Simulation summary

tetragonal In3MgSr8Ba4 [I4mm]; r2SCAN; computed band gap Eg: 0.0 eV
cubic MoW2Nb [Fm-3m]; PBEsol; incompressibility: 275 GPa
triclinic ZrHf2S4Se2 [P1]; r²SCAN+D3(BJ); cell parameter a: 3.683 Å; b-axis length: 5.997 Å; c lattice constant: 9.739 Å
Sr2Rh4ZnSn3 [P-4m2], neutral Zn-on-Sn antisite (4-fold site), 30-atom cell; r2SCAN; average outward movement of the atoms coordinating the defect site: -0.091 Å; max. displacement of host atoms: 0.091 Å
rhombohedral Ni2Co2Fe (11-20) [R3m], 7.4 Å thick layer; MACE-MPA-0 (machine-learned potential); surface energy: 2.5 J/m²
rhombohedral Sn4Cu2Au (10-11) [R-3m], 11.2 Å thick layer; r²SCAN+D3(BJ); computed band gap Eg: 0.0 eV
trigonal Ni2PdCo (11-20) [P3m1], 6.4 Å thick layer; HSE06 (remark: doubtful: the run may have ended in a false, metastable or unconverged electronic or spin state); near-Fermi-level density of states (DOS, window half-width ≈ 0.2 eV): 0.236 states/eV per atom; spin polarisation near the Fermi level: -2.54 %; max. atomic spin moment ms: 2.270 Bohr magnetons
monoclinic Ni4MnSi4Ge2 [C2]; r²SCAN+rVV10 (remark: doubtful: it includes the strain energy of another functional's geometry); alloy formation enthalpy from the I-42m parent compounds MnNi4Ge6 and MnNi4Si6: 4.803 meV/atom
AgPd4Sn [R3]; PET-MAD-S 1.6 (machine-learned potential); mean atomic volume: 16 A^3/atom
tetragonal CoUAs2 (100) [P4/nmm], 7.8 Å thick layer; CHGNet 0.3.0 (machine-learned potential); surface energy: 0.6 J/m²
trigonal zirconium molybdate (ZrMo2O8) [P-3m1], substitutional Zn impurity at the Mo site (Zn_Mo), 25% Zn doping; r²SCAN+rVV10; net spin magnetic moment per cell: 4 Bohr magnetons; max. atomic spin moment ms: 1.478 Bohr magnetons
monoclinic Y2MgTe4 (010) [C2/m], 6.4 Å thick layer; PET-OMat-S (machine-learned potential); surface energy: 0.5 J/m²
ScNi2Al [Fm-3m], (110) surface, 4.2 Å film; PBEsol (remark: doubtful); near-Fermi-level density of states (DOS, window half-width ≈ 0.2 eV): 0.640 states/eV per atom
MgSc2Al9 [P4/mmm], neutral Mg-on-Sc antisite, 48-atom cell, from the pure elements; vdW-DF-cx (remark: doubtful: it includes the strain energy of another functional's geometry); energy of formation: 2.0 eV
Sn5TeSe5 [P-1], neutral Sn vacancy (site 1 of 3), 33-atom cell, from the pure elements; PBEsol; energy of formation: 0.7 eV
Sc6Zr2Ag [P-62m], (10-10) surface, 14.6 Å film; PET-OMat-S (machine-learned potential); surface energy: 1.3 J/m²
orthorhombic NbW2TiO8 (010) [Imm2], 10.3 Å thick layer; TM (remark: doubtful: it includes the strain energy of another functional's geometry); surface energy: 1.3 J/m²
rhombohedral RhIr3Y2 [R-3m]; r2SCAN; E_form: -0.9 eV atom⁻¹
tetragonal Cu3Pt4 [I4/mmm]; HSE06; computed band gap Eg: 0.0 eV
monoclinic AlLa2SrO [P2/m]; optB88-vdW; near-Fermi-level density of states (DOS, window half-width ≈ 0.4 eV): 0.573 states/eV per atom
orthorhombic NbZr3N3 (110) [Cmcm], 12.6 Å thick layer; r2SCAN; near-Fermi-level density of states (DOS, window half-width ≈ 0.2 eV): 0.658 states/eV per atom
TiAuZn2 [F-43m], (110) surface, 8.8 Å film; rev-vdW-DF2; near-Fermi-level density of states (DOS, window half-width ≈ 0.2 eV): 0.621 states/eV per atom
triclinic Ta2Ti2C3 [P-1]; r²SCAN+SOC; near-Fermi-level density of states (DOS, window half-width ≈ 0.4 eV): 0.324 states/eV per atom
rhombohedral CoIr4 [R-3m]; PBEsol (remark: without LO-TO splitting); highest phonon wavenumber at q = 0 (without LO–TO splitting): 275 1/cm
monoclinic PbIn2HgCl4 (010) [C2/m], 10.8 Å thick layer; HSE06; avg. NN distance rNN: 2.889 Å; extent of the slab's atomic coordinates along the surface normal: 9.468 Å; minimum distance between any two atoms: 2.681 Å
Np2Rh2In [P4/mbm]; LDA; net spin moment: 1.3 μB per atom
monoclinic RhIr4 [C2/m]; r²SCAN+SOC; near-Fermi-level density of states (DOS, window half-width ≈ 0.4 eV): 0.962 states/eV per atom
TiBi2 [Fddd], (100) surface, 5.7 Å film; PBEsol; surface energy: 0.7 J/m²
FeB4 [Pnnm], (010) surface, 7.9 Å film; LDA; near-Fermi-level density of states (DOS, window half-width ≈ 0.2 eV): 0.336 states/eV per atom; spin polarisation near the Fermi level: -19.27 %; max. atomic spin moment ms: 0.543 Bohr magnetons
rhombohedral Al3GaIn3N7 [R3m], substitutional C impurity at the N site (C_N) (site 3 of 7), substituted fraction x = 1/21; HSE06; computed electronic gap between occupied and empty levels: 0.000 eV
tetragonal Cu2Au3Ge [P4/mmm]; PBEsol; E_form: 0.0 eV atom⁻¹
tetragonal gadolinium vanadate (GdVO4) [I41/a], (001) surface plane, 5.6 Å thick layer; BEEF-vdW; electron affinity (EA): 4.5 eV